We ran DFT (PBEsol) on a (100)-oriented surface of TiWGe2Si2 (#5) (t_film = 8.3 Å) and found that its average nearest-neighbour interatomic distance is 2.528 angstrom, its extent of the slab's atomic coordinates along the surface normal is 6.701 angstrom and its min. internuclear distance is 2.458 angstrom.

When a (100)-oriented surface of ordered Hf0.5Zr0.5Si (#31) (t_film = 7.5 Å) is calculated with DFT (PBEsol), the average nearest-neighbour interatomic distance is 2.536 angstrom, the extent of the slab's atomic coordinates along the surface normal is 5.785 angstrom and the min. internuclear distance is 2.401 angstrom.

We ran DFT (PBE) on a (010) film of Ga2AlNP2 (about 7 Å thick (on the ordered crystal's own axes), with As for the outermost P) and found that its average nearest-neighbour interatomic distance is 2.059 angstrom, its vertical distance between the top and bottom atoms is 6.560 angstrom and its distance from a substituted site to the nearest host atom in the film is 2.416 angstrom.

We ran DFT (PBEsol) on the (010) surface of In2BrI (Amm2) (11.6 Å film) and found that its average nearest-neighbour interatomic distance is 3.020 angstrom, its extent of the slab's atomic coordinates along the surface normal is 9.468 angstrom and its min. internuclear distance is 2.793 angstrom.

When the (010) surface of TaNbO5 (P21/m) (9.6 Å film) is calculated with DFT (PBEsol), the average nearest-neighbour interatomic distance is 1.884 angstrom, the extent of the slab's atomic coordinates along the surface normal is 8.599 angstrom and the min. internuclear distance is 1.788 angstrom.

When the (11-20) surface of AuCuSn2 (P-6m2) (10.8 Å film) is calculated with DFT (PBE), the average nearest-neighbour interatomic distance is 2.649 angstrom, the extent of the slab's atomic coordinates along the surface normal is 8.685 angstrom and the min. internuclear distance is 2.463 angstrom.

When a (100)-oriented surface of ordered Ga0.8Al0.2Bi (#44) (t_film = 4.5 Å) is calculated with DFT (PBEsol), the average nearest-neighbour interatomic distance is 2.708 angstrom, the extent of the slab's atomic coordinates along the surface normal is 2.919 angstrom and the min. internuclear distance is 2.704 angstrom.

When a (110)-oriented surface of PtAl (#123) (t_film = 11.4 Å) is calculated with DFT (PBE), the average nearest-neighbour interatomic distance is 2.615 angstrom, the extent of the slab's atomic coordinates along the surface normal is 9.159 angstrom and the min. internuclear distance is 2.578 angstrom.

When a (100)-oriented surface of Be3Ni (#139) (t_film = 7.8 Å) is calculated with DFT (PBEsol), the average nearest-neighbour interatomic distance is 2.171 angstrom, the extent of the slab's atomic coordinates along the surface normal is 6.139 angstrom and the min. internuclear distance is 2.148 angstrom.

We ran DFT (PBE) on a (11-20)-oriented surface of ordered PbSe0.5Te0.5 (#166) (t_film = 4.5 Å) and found that its average nearest-neighbour interatomic distance is 2.909 angstrom, its extent of the slab's atomic coordinates along the surface normal is 2.417 angstrom and its min. internuclear distance is 2.857 angstrom.

When the (100) surface of Sn6Ge3PbSi2 (C2) (13.3 Å film) is calculated with DFT (PBE), the average nearest-neighbour interatomic distance is 2.683 angstrom, the extent of the slab's atomic coordinates along the surface normal is 11.94 angstrom and the min. internuclear distance is 2.631 angstrom.

When the (010) surface of GeSi2N4 (P21/m) (5.9 Å film) is calculated with DFT-LDA, the average nearest-neighbour interatomic distance is 1.686 angstrom, the extent of the slab's atomic coordinates along the surface normal is 4.934 angstrom and the min. internuclear distance is 1.609 angstrom.

When a (110)-oriented surface of TiAu4 (#87) (t_film = 13.7 Å) is calculated with DFT (r2SCAN), the average nearest-neighbour interatomic distance is 2.786 angstrom, the extent of the slab's atomic coordinates along the surface normal is 12.75 angstrom and the min. internuclear distance is 2.718 angstrom.

We ran DFT (PBEsol) on the (010) surface of CoAg2Cu (C2/m) (8.0 Å film) and found that its average nearest-neighbour interatomic distance is 2.496 angstrom, its extent of the slab's atomic coordinates along the surface normal is 6.863 angstrom and its min. internuclear distance is 2.234 angstrom.

When the (11-20) surface of InGaNAs (R3m) (7.6 Å film) is calculated with DFT (PBE), the average nearest-neighbour interatomic distance is 2.104 angstrom, the extent of the slab's atomic coordinates along the surface normal is 6.793 angstrom and the min. internuclear distance is 1.873 angstrom.

When a (100)-oriented surface of LaIrGe3 (#107) (t_film = 8.9 Å) is calculated with DFT (PBE), the average nearest-neighbour interatomic distance is 2.600 angstrom, the extent of the slab's atomic coordinates along the surface normal is 7.048 angstrom and the min. internuclear distance is 2.400 angstrom.

We ran DFT (PBE) on a (100)-oriented surface of RuCoSi2 (#4) (t_film = 13.8 Å) and found that its average nearest-neighbour interatomic distance is 2.325 angstrom, its extent of the slab's atomic coordinates along the surface normal is 12.62 angstrom and its min. internuclear distance is 2.299 angstrom.

We ran DFT-LDA on a film with its surfaces parallel to the (110) planes of disilicon dinitride oxide (around 14 angstroms thick, outermost nitrogen swapped out for phosphorus) and found that its average nearest-neighbour interatomic distance is 1.687 angstrom, its vertical distance between the top and bottom atoms is 13.98 angstrom and its distance from a substituted site to the nearest host atom in the film is 2.099 angstrom.

We ran PBE+D3(BJ) on a 2D slab of MoSSe (#186) (3 ML) and found that its average nearest-neighbour interatomic distance is 2.445 angstrom, its vertical distance between the top and bottom atoms is 15.68 angstrom and its mean interlayer distance is 6.218 angstrom.

When the (0001) surface of trigonal Te (P3221) (4.0 Å film) is calculated with DFT (PBEsol), the average nearest-neighbour interatomic distance is 2.597 angstrom, the extent of the slab's atomic coordinates along the surface normal is 1.571 angstrom and the min. internuclear distance is 2.597 angstrom.

We ran DFT (PBEsol) on a film with its surfaces parallel to the (100) planes of PdNi5 (thickness ≈ 8 Å, indexed as {110} in the underlying cubic cell, Co substituted for the outermost Ni) and found that its average nearest-neighbour interatomic distance is 2.383 angstrom, its vertical distance between the top and bottom atoms is 6.025 angstrom and its distance from a substituted site to the nearest host atom in the film is 2.325 angstrom.

When a 2D slab of HfNbSe4 (#10) (1-layer-thick film) is calculated with PBE+D3(BJ), the average nearest-neighbour interatomic distance is 2.623 angstrom, the vertical distance between the top and bottom atoms is 3.295 angstrom, the a-axis lattice constant is 3.567 angstrom and the cell parameter along the b axis is 6.209 angstrom.

We ran DFT (PBEsol) on a (001)-oriented surface of ordered Ga0.2Al0.8 (#12) (t_film = 6.1 Å) and found that its average nearest-neighbour interatomic distance is 2.789 angstrom, its extent of the slab's atomic coordinates along the surface normal is 4.747 angstrom and its min. internuclear distance is 2.788 angstrom.

When a (110)-oriented surface of ordered PbSe0.2Te0.8 (#139) (t_film = 12.8 Å) is calculated with DFT (PBEsol), the average nearest-neighbour interatomic distance is 3.029 angstrom, the extent of the slab's atomic coordinates along the surface normal is 9.765 angstrom and the min. internuclear distance is 2.843 angstrom.